WCoSi (space group P3$_{1}$12)
functional: MACE-MPA-0 (machine-learned potential)
volume per atom: 12.6 Å^3/atom